Simulation summary

* K2AgIrH6 (P-3m1): HSE06 calculated minimum direct energy gap 3.839 eV
* ullmannite-type IrBiS: PBE0-1/3 calculated minimum direct energy gap 2.894 eV
* InBiO4 (Cmmm): HISS calculated minimum direct energy gap 2.188 eV, hole effective mass mh* harmonically averaged over directions 1.466 m_e
* LiBeP (P63/mmc): PBEsol calculated minimum direct energy gap 1.917 eV
* Li2AgF3 (Immm): DD-r²SCANH calculated minimum direct energy gap 7.030 eV
* ZnN6 (P21/c), +1% biaxial strain in the (100) plane: HSE06+D3(BJ) calculated minimum direct energy gap 5.347 eV
* Zn3S2Se (Cmc21): GW (G0W0@r²SCAN) calculated minimum direct energy gap 3.313 eV
* Sc2PbTiO6 (R3): r2SCAN calculated minimum direct energy gap 2.981 eV
* ZnS (P63mc): PBEsol0 calculated minimum direct energy gap 3.922 eV [lab value: ZnS (sphalerite, F-43m): band gap = 3.8 eV (p-type)]
* InAl2P3 (I-4m2), +2% biaxial strain in the (001) plane: HSE06 calculated minimum direct energy gap 2.504 eV
* NaLiBe2As2 (P-3m1): HSE06 calculated minimum direct energy gap 2.553 eV
* KY2F7 (Cmmm), same cell size and shape as KSc2F7: LDA calculated minimum direct energy gap 6.059 eV